DFT results

formula & case & theory & remark & result \\
\hline
reaction Al(Me-amd)* → Al* + Me-amd* on Al/Sc-terminated Al3Sc(111) & Me-amd: N,N'-dimethylacetamidinate & harmonic transition-state theory on rev-vdW-DF2 & this method missed its lab check on barriers & 200 °C forward rate constant, log10(k/s⁻¹) 8.1; 300 °C forward rate constant, log10(k/s⁻¹) 8.9; 400 °C forward rate constant, log10(k/s⁻¹) 9.4; base-10 logarithm of the per-site reverse rate constant in s⁻¹ at 300 °C and unit coverages 8.0 \\
surface reaction Mo(cyclo[CCHCHCHCHCH])(C₆H₆)_ads → Mo(C₆H₆)_ads + cyclo[CCHCHCHCHCH]_ads on Mo(110) & - & harmonic transition-state theory on optB88-vdW//rev-vdW-DF2 & the same calculation in rev-vdW-DF2 missed its lab check on barriers; the barrier may be too low, as DFT didn't follow the whole path; the barrier may be far too high, as the path may not begin at the reactant's lowest pose & 200 °C forward rate constant, log10(k/s⁻¹) 3.4; 300 °C forward rate constant, log10(k/s⁻¹) 5.2; 400 °C forward rate constant, log10(k/s⁻¹) 6.5; base-10 logarithm of the per-site reverse rate constant in s⁻¹ at 300 °C and unit coverages 8.7 \\
Al(CH₂CHCH₂)(CH₃)(ads) → Al(CH₃)(ads) + CH₂CHCH₂(ads) on mixed-terminated (Al/Co) CoAl(110) & - & harmonic transition-state theory on RPBE//rev-vdW-DF2 & - & 200 °C forward rate constant, log10(k/s⁻¹) 11.5; 300 °C forward rate constant, log10(k/s⁻¹) 11.8; 400 °C forward rate constant, log10(k/s⁻¹) 12.0; base-10 logarithm of the per-site reverse rate constant in s⁻¹ at 300 °C and unit coverages 8.2 \\
*H₂O + *I → *HI + *OH on the mixed Co/Si-terminated CoSi(100) surface & - & harmonic transition-state theory on optB88-vdW//rev-vdW-DF2 & the same calculation in rev-vdW-DF2 missed its lab check on barriers & log₁₀(k_1/s⁻¹), forward step, per site with θ = 1 for each adsorbed reactant, T = 200 °C 6.8; log₁₀(k_1/s⁻¹), forward step, per site with θ = 1 for each adsorbed reactant, T = 300 °C 7.8; log₁₀(k_1/s⁻¹), forward step, per site with θ = 1 for each adsorbed reactant, T = 400 °C 8.5; base-10 logarithm of the per-site reverse rate constant in s⁻¹ at 300 °C and unit coverages 12.4 \\
CH₃NCH* → CH₃NC* + H* step on the Si-terminated RhSi(011) slab (MnP prototype, axes b < a < c) & - & harmonic transition-state theory on rev-vdW-DF2 & this method missed its lab check on barriers & 200 °C forward rate constant, log10(k/s⁻¹) 2.0; 300 °C forward rate constant, log10(k/s⁻¹) 4.0; 400 °C forward rate constant, log10(k/s⁻¹) 5.4; base-10 logarithm of the per-site reverse rate constant in s⁻¹ at 300 °C and unit coverages 8.6 \\
reaction Ir(acac)* → Ir* + acac* on Si-terminated IrSi(011) (axes b < a < c) & acac: acetylacetonate & harmonic transition-state theory on optB88-vdW//rev-vdW-DF2 & the same calculation in rev-vdW-DF2 missed its lab check on barriers; the barrier may be too low, as DFT didn't follow the whole path & 200 °C forward rate constant, log10(k/s⁻¹) 4.3; 300 °C forward rate constant, log10(k/s⁻¹) 5.8; 400 °C forward rate constant, log10(k/s⁻¹) 6.8; base-10 logarithm of the per-site reverse rate constant in s⁻¹ at 300 °C and unit coverages 10.0 \\
N–O bond cleavage in adsorbed NO on Ru(0001), leaving N* and O* & - & harmonic transition-state theory on rev-vdW-DF2 & this method missed its lab check on barriers & 200 °C forward rate constant, log10(k/s⁻¹) 3.7; 300 °C forward rate constant, log10(k/s⁻¹) 5.3; 400 °C forward rate constant, log10(k/s⁻¹) 6.4; base-10 logarithm of the per-site reverse rate constant in s⁻¹ at 300 °C and unit coverages -14.8 \\
Ta(NH)Cl(ads) → TaCl(ads) + NH(ads) on ε-TaN(10-11) (N termination) & - & harmonic transition-state theory on rev-vdW-DF2 & this method missed its lab check on barriers; the saddle has no imaginary mode on a rigid slab & 200 °C forward rate constant, log10(k/s⁻¹) 4.4; 300 °C forward rate constant, log10(k/s⁻¹) 5.8; 400 °C forward rate constant, log10(k/s⁻¹) 6.8; base-10 logarithm of the per-site reverse rate constant in s⁻¹ at 300 °C and unit coverages 7.9 \\
reaction Ti(cyclo[CCHCHCHCH])(CH3)2(Cp)* → Ti(CH3)2(Cp)* + cyclo[CCHCHCHCH]* on Al-terminated Al3Ti(110) & - & harmonic transition-state theory on RPBE//rev-vdW-DF2 & the barrier may be too low, as DFT didn't follow the whole path & 200 °C forward rate constant, log10(k/s⁻¹) 2.8; 300 °C forward rate constant, log10(k/s⁻¹) 4.7; 400 °C forward rate constant, log10(k/s⁻¹) 6.0; base-10 logarithm of the per-site reverse rate constant in s⁻¹ at 300 °C and unit coverages 5.8 \\
surface reaction Al(CH₃CH(CH₂)CH₃)(acac)(ads) → Al(CH₃CH(CH₂)CH₃)(ads) + acac(ads) on IrAl(110) with Al/Ir termination & acac: acetylacetonate & harmonic transition-state theory on optB88-vdW//rev-vdW-DF2 & the same calculation in rev-vdW-DF2 missed its lab check on barriers; the saddle has no imaginary mode on a rigid slab; the surface itself rearranges & 200 °C forward rate constant, log10(k/s⁻¹) -0.4; 300 °C forward rate constant, log10(k/s⁻¹) 2.0; 400 °C forward rate constant, log10(k/s⁻¹) 3.7; base-10 logarithm of the per-site reverse rate constant in s⁻¹ at 300 °C and unit coverages 9.3 \\
reaction Ti(N(CH3)2)2(NH2)* → Ti(N(CH3)2)2(NH)* + H* on N/Ti-terminated TiN(100) & - & harmonic transition-state theory on rev-vdW-DF2 & this method missed its lab check on barriers & 200 °C forward rate constant, log10(k/s⁻¹) 4.6; 300 °C forward rate constant, log10(k/s⁻¹) 6.1; 400 °C forward rate constant, log10(k/s⁻¹) 7.1; base-10 logarithm of the per-site reverse rate constant in s⁻¹ at 300 °C and unit coverages 7.2 \\
elementary step (CH₃)₃CNH₂* → (CH₃)₃CNH* + H* on Si-terminated MoSi₂(10-11) (hexagonal phase) & - & harmonic transition-state theory on RPBE//rev-vdW-DF2 & - & 200 °C forward rate constant, log10(k/s⁻¹) 3.5; 300 °C forward rate constant, log10(k/s⁻¹) 5.2; 400 °C forward rate constant, log10(k/s⁻¹) 6.3; base-10 logarithm of the per-site reverse rate constant in s⁻¹ at 300 °C and unit coverages 2.3; log10 γ at 300 °C, γ = reaction probability per gas-surface collision -10.7 \\
the reaction CCHCH(O)CHC* → CCHCHCHC* + O* on Ir(111) & - & harmonic transition-state theory on r²SCAN+rVV10//rev-vdW-DF2 & the same calculation in rev-vdW-DF2 missed its lab check on barriers & 200 °C forward rate constant, log10(k/s⁻¹) 6.4; 300 °C forward rate constant, log10(k/s⁻¹) 7.6; 400 °C forward rate constant, log10(k/s⁻¹) 8.5; base-10 logarithm of the per-site reverse rate constant in s⁻¹ at 300 °C and unit coverages -0.2 \\
reaction Al(Me-amd)(C2H5)2* → Al(Me-amd)(C2H5)* + C2H5* on Al-terminated RuAl(100) & Me-amd: N,N'-dimethylacetamidinate & harmonic transition-state theory on rev-vdW-DF2 & this method missed its lab check on barriers & 200 °C forward rate constant, log10(k/s⁻¹) 5.3; 300 °C forward rate constant, log10(k/s⁻¹) 6.5; 400 °C forward rate constant, log10(k/s⁻¹) 7.4; base-10 logarithm of the per-site reverse rate constant in s⁻¹ at 300 °C and unit coverages 5.8; log10 γ at 300 °C, γ = reaction probability per gas-surface collision -0.1 \\
reaction Hf(N(CH3)2)2* + H* → Hf(N(CH3)2)* + HN(CH3)2* on Si-terminated HfSi(210) (axes b < c < a) & - & harmonic transition-state theory on rev-vdW-DF2 & this method missed its lab check on barriers; a lower minimum lies just before the saddle; no saddle was found on the path & log₁₀(k_1/s⁻¹), forward step, per site with θ = 1 for each adsorbed reactant, T = 200 °C -1.5; log₁₀(k_1/s⁻¹), forward step, per site with θ = 1 for each adsorbed reactant, T = 300 °C 1.2; log₁₀(k_1/s⁻¹), forward step, per site with θ = 1 for each adsorbed reactant, T = 400 °C 3.0 \\
elementary step SiHN(CH₃)₂* → SiN(CH₃)₂* + H* over the silicon-terminated (021) facet of C49-phase TiSi₂ (axis convention a < c < b) & - & harmonic transition-state theory on r²SCAN+rVV10//rev-vdW-DF2 & the same calculation in rev-vdW-DF2 missed its lab check on barriers & 200 °C forward rate constant, log10(k/s⁻¹) 10.3; 300 °C forward rate constant, log10(k/s⁻¹) 11.1; 400 °C forward rate constant, log10(k/s⁻¹) 11.6; base-10 logarithm of the per-site reverse rate constant in s⁻¹ at 300 °C and unit coverages 5.8 \\
the reaction SiH4* + F* → SiH3* + HF* on W(110) & - & harmonic transition-state theory on RPBE//rev-vdW-DF2 & probably too high; only an estimate, as no saddle converged & log₁₀(k_1/s⁻¹), forward step, per site with θ = 1 for each adsorbed reactant, T = 200 °C 2.2; log₁₀(k_1/s⁻¹), forward step, per site with θ = 1 for each adsorbed reactant, T = 300 °C 4.4; log₁₀(k_1/s⁻¹), forward step, per site with θ = 1 for each adsorbed reactant, T = 400 °C 6.0 \\
the reaction Al(CH3CH(CH2)CH3)2(Me-amd)* → Al(CH3CH(CH2)CH3)2* + Me-amd* on Al-terminated θ-CuAl2(001) & Me-amd: N,N'-dimethylacetamidinate & harmonic transition-state theory on optB88-vdW//rev-vdW-DF2 & the same calculation in rev-vdW-DF2 missed its lab check on barriers; the path may rise further; only an estimate, as no saddle converged & 200 °C forward rate constant, log10(k/s⁻¹) 2.6; 300 °C forward rate constant, log10(k/s⁻¹) 4.4; 400 °C forward rate constant, log10(k/s⁻¹) 5.7; base-10 logarithm of the per-site reverse rate constant in s⁻¹ at 300 °C and unit coverages 3.3; log10 γ at 300 °C, γ = reaction probability per gas-surface collision -0.1 \\
reaction MoBr₂* + H* → MoBr* + HBr* on Si-terminated Mo₃Si(110) & - & harmonic transition-state theory on rev-vdW-DF2 & this method missed its lab check on barriers & log₁₀(k_1/s⁻¹), forward step, per site with θ = 1 for each adsorbed reactant, T = 200 °C 0.3; log₁₀(k_1/s⁻¹), forward step, per site with θ = 1 for each adsorbed reactant, T = 300 °C 2.7; log₁₀(k_1/s⁻¹), forward step, per site with θ = 1 for each adsorbed reactant, T = 400 °C 4.3; base-10 logarithm of the per-site reverse rate constant in s⁻¹ at 300 °C and unit coverages 12.6 \\
cleavage of bromine from surface-bound AlHBr, with AlH and Br both staying adsorbed, on Al₃Ta(110) terminated by aluminum & - & harmonic transition-state theory on optB88-vdW//rev-vdW-DF2 & the same calculation in rev-vdW-DF2 missed its lab check on barriers & 200 °C forward rate constant, log10(k/s⁻¹) 7.7; 300 °C forward rate constant, log10(k/s⁻¹) 8.6; 400 °C forward rate constant, log10(k/s⁻¹) 9.2; base-10 logarithm of the per-site reverse rate constant in s⁻¹ at 300 °C and unit coverages 11.4 \\
dissociation of adsorbed CH₃CH(CH₂)CH₃ into adsorbed CH₃C(CH₂)CH₃ and H on the Al/Rh-terminated RhAl(110) surface & - & harmonic transition-state theory on rev-vdW-DF2 & this method missed its lab check on barriers & 200 °C forward rate constant, log10(k/s⁻¹) 8.9; 300 °C forward rate constant, log10(k/s⁻¹) 9.6; 400 °C forward rate constant, log10(k/s⁻¹) 10.0; base-10 logarithm of the per-site reverse rate constant in s⁻¹ at 300 °C and unit coverages 5.2 \\
the reaction CH3O* → HCHO* + H* on Si-terminated NbSi2(10-12) & - & harmonic transition-state theory on RPBE//rev-vdW-DF2 & - & 200 °C forward rate constant, log10(k/s⁻¹) -3.7; 300 °C forward rate constant, log10(k/s⁻¹) -0.9; 400 °C forward rate constant, log10(k/s⁻¹) 1.0 \\
the reaction CH3CH(CH2)NCHCNCCH2* → CH3CH(CH2)NCHCNC* + CH2* on Ni-terminated δ-Ni2Si(100) (axes b < a < c) & - & harmonic transition-state theory on optB88-vdW//rev-vdW-DF2 & the same calculation in rev-vdW-DF2 missed its lab check on barriers & 200 °C forward rate constant, log10(k/s⁻¹) -1.8; 300 °C forward rate constant, log10(k/s⁻¹) 0.8; 400 °C forward rate constant, log10(k/s⁻¹) 2.6; base-10 logarithm of the per-site reverse rate constant in s⁻¹ at 300 °C and unit coverages 3.3 \\
elementary step CH₂N* → HCN* + H* on the Ru/Si-terminated (110) surface of RuSi in the CsCl structure type & - & harmonic transition-state theory on r²SCAN+rVV10//rev-vdW-DF2 & the same calculation in rev-vdW-DF2 missed its lab check on barriers & 200 °C forward rate constant, log10(k/s⁻¹) -1.9; 300 °C forward rate constant, log10(k/s⁻¹) 0.7; 400 °C forward rate constant, log10(k/s⁻¹) 2.6; base-10 logarithm of the per-site reverse rate constant in s⁻¹ at 300 °C and unit coverages 8.1 \\
the reaction Mo(NH)F* → MoF* + NH* on Mo/N-terminated β-Mo2N(001) & - & harmonic transition-state theory on optB88-vdW//rev-vdW-DF2 & the same calculation in rev-vdW-DF2 missed its lab check on barriers; the barrier may be far too high, as the path may not begin at the reactant's lowest pose & 200 °C forward rate constant, log10(k/s⁻¹) 1.3; 300 °C forward rate constant, log10(k/s⁻¹) 3.4; 400 °C forward rate constant, log10(k/s⁻¹) 5.0; base-10 logarithm of the per-site reverse rate constant in s⁻¹ at 300 °C and unit coverages 6.8 \\
the reaction HCN* → CN* + H* on Rh(211) & - & harmonic transition-state theory on optB88-vdW//rev-vdW-DF2 & the same calculation in rev-vdW-DF2 missed its lab check on barriers & 200 °C forward rate constant, log10(k/s⁻¹) 10.3; 300 °C forward rate constant, log10(k/s⁻¹) 10.8; 400 °C forward rate constant, log10(k/s⁻¹) 11.3; base-10 logarithm of the per-site reverse rate constant in s⁻¹ at 300 °C and unit coverages 6.5; log10 γ at 300 °C, γ = reaction probability per gas-surface collision 0.0 \\
the reaction SiClF* → SiF* + Cl* on Si-terminated Mo5Si3(110) & - & harmonic transition-state theory on rev-vdW-DF2 & this method missed its lab check on barriers & 200 °C forward rate constant, log10(k/s⁻¹) 3.9; 300 °C forward rate constant, log10(k/s⁻¹) 5.5; 400 °C forward rate constant, log10(k/s⁻¹) 6.5; base-10 logarithm of the per-site reverse rate constant in s⁻¹ at 300 °C and unit coverages 3.4 \\
reaction 2 NH* → NH2* + N* on Hf/N-terminated HfN(100) & - & harmonic transition-state theory on r²SCAN+rVV10//rev-vdW-DF2 & the same calculation in rev-vdW-DF2 missed its lab check on barriers; the program warned about an electronic state; a lower minimum lies just before the saddle & log₁₀(k_1/s⁻¹), forward step, per site with θ = 1 for each adsorbed reactant, T = 200 °C 4.6; log₁₀(k_1/s⁻¹), forward step, per site with θ = 1 for each adsorbed reactant, T = 300 °C 5.8; log₁₀(k_1/s⁻¹), forward step, per site with θ = 1 for each adsorbed reactant, T = 400 °C 6.7 \\
reaction CNH2* → NH2* + C* on Ni/Si-terminated NiSi(010) (axes b < a < c) & - & harmonic transition-state theory on rev-vdW-DF2 & this method missed its lab check on barriers & 200 °C forward rate constant, log10(k/s⁻¹) 4.0; 300 °C forward rate constant, log10(k/s⁻¹) 5.7; 400 °C forward rate constant, log10(k/s⁻¹) 6.8; base-10 logarithm of the per-site reverse rate constant in s⁻¹ at 300 °C and unit coverages 2.3 \\
the reaction SiF3N(CH3)2* → SiF2N(CH3)2* + F* on Si-terminated PtSi(011) (axes b < a < c) & - & harmonic transition-state theory on optB88-vdW//rev-vdW-DF2 & the same calculation in rev-vdW-DF2 missed its lab check on barriers & 200 °C forward rate constant, log10(k/s⁻¹) 7.4; 300 °C forward rate constant, log10(k/s⁻¹) 8.3; 400 °C forward rate constant, log10(k/s⁻¹) 8.9; base-10 logarithm of the per-site reverse rate constant in s⁻¹ at 300 °C and unit coverages -1.2; log10 γ at 300 °C, γ = reaction probability per gas-surface collision -2.9 \\
elementary step SiClF₃* + * → SiF₃* + Cl* on tetragonal WSi₂(112) with Si termination & - & harmonic transition-state theory on r²SCAN+rVV10//rev-vdW-DF2 & the same calculation in rev-vdW-DF2 missed its lab check on barriers & 200 °C forward rate constant, log10(k/s⁻¹) 5.8; 300 °C forward rate constant, log10(k/s⁻¹) 6.9; 400 °C forward rate constant, log10(k/s⁻¹) 7.6; base-10 logarithm of the per-site reverse rate constant in s⁻¹ at 300 °C and unit coverages -4.9; log10 γ at 300 °C, γ = reaction probability per gas-surface collision -6.4 \\
decomposition of surface-bound SiN to N* and Si* on Si-terminated NiSi₂ (111) & - & harmonic transition-state theory on rev-vdW-DF2 & this method missed its lab check on barriers; the surface itself rearranges & 200 °C forward rate constant, log10(k/s⁻¹) 1.1; 300 °C forward rate constant, log10(k/s⁻¹) 3.1; 400 °C forward rate constant, log10(k/s⁻¹) 4.5; base-10 logarithm of the per-site reverse rate constant in s⁻¹ at 300 °C and unit coverages 9.5 \\